Formula  System  Theory  Remark  Isotropic component of the ¹⁸³W hyperfine interaction [MHz]
m-HfO₂  Si-W pair (SiHf–WHf), charge -2, spin 1, about C1 symmetry, nucleus: W with 6 O at 2.02 to 2.24 Å, part of the defect and with the most spin  HSE06  transition-metal guests' couplings missed their lab check; may be spin-contaminated; much of the isotropic part may be the PAW potential's error; the PAW potential made test molecules' isotropic parts too large; the orbital term is left out, and may be large; the isotropic part lacks core polarization; in a test radical the isotropic part was over 25% off the all-electron value  -257